Task: estimate the r²SCAN result for Ti6Ni16Ge7 (Fm-3m, cubic).
Answer: DOS within ~0.4 eV of E_F 0.653 states/eV per atom

Task: estimate the rSCAN result for niobium on the hafnium site (site 2 of 2) in WHfO4 (Pmmm, orthorhombic) (1 in 6) (remark: doubtful: the cells may differ in a second way, such as a distortion that only some of them made, so their differences needn't come from the stated change).
Answer: DOS within ~0.4 eV of E_F 0.459 states/eV per atom

Task: estimate the PBEsol result for dinickel boride (Ni2B) (I4/mcm, tetragonal).
Answer: DOS within ~0.4 eV of E_F 0.657 states/eV per atom

Task: estimate the PBE+rVV10L result for a neutral W vacancy in TiWBSe (P-6m2) (32-atom cell).
Answer: DOS within ~0.4 eV of E_F 0.355 states/eV per atom

Task: estimate the PBE+D3(BJ) result for VMoS2Se2 (P3m1, trigonal).
Answer: DOS within ~0.4 eV of E_F 0.296 states/eV per atom, spin polarisation in the vicinity of the Fermi level -19.90 % and largest local spin magnetic moment μ_spin 0.741 μ_B

Task: estimate the r²SCAN result for S substituting for N (site 3 of 3) in HfTi4N5 (R-3m) (5% S).
Answer: DOS within ~0.4 eV of E_F 0.387 states/eV per atom

Q: What does PBE give for an atomically thin sheet of SnSeTe?
A: The DOS within ~0.4 eV of E_F is 0.285 states/eV per atom.

Task: estimate the PBEsol result for NiCu2 (Immm, orthorhombic) (remark: doubtful).
Answer: DOS within ~0.4 eV of E_F 0.793 states/eV per atom

Task: estimate the PBEsol result for a neutral barium interstitial in Ba2IrO4 (I4/mmm, tetragonal) (35-atom cell) (remark: doubtful).
Answer: DOS within ~0.4 eV of E_F 0.333 states/eV per atom

Q: What does BLYP give for Mg4SnPbP4 (I-42m)?
A: The DOS within ~0.4 eV of E_F is 0.410 states/eV per atom and the maximum zone-centre phonon frequency ω_max of the modelled cell is 247.5 cm-1.

Task: estimate the PBE result for a neutral N-on-C antisite in HfZr3CN3 (Amm2) (32-atom cell).
Answer: DOS within ~0.4 eV of E_F 0.279 states/eV per atom

Task: estimate the SCAN result for MoRe3S4Te4 (R3m, rhombohedral) (remark: doubtful).
Answer: DOS within ~0.4 eV of E_F 0.251 states/eV per atom